Calculated properties

Q: What does DD-PBE0 on HSE06 geometries give for Ca on Al's site next to Ge on Al's site in alpha-Al2O3 (space group R-3c) (charge +2, spin 1, about C1 symmetry, nucleus: Ca with 6 O at 2.07 to 2.35 Å, part of the defect, 4.13 Å from the atom with the most spin) (remark: the isotropic part lacks core polarization)?
A: The ⁴³Ca Fermi contact coupling is -12.8 MHz and the anisotropic ⁴³Ca hyperfine constant b (A∥ = a + 2b) is -1.65 MHz.